## H diffusion in fcc Rh (bulk)
r2SCAN results
remark: this method missed its lab check
migration barrier of the interstitial H: 0.38 eV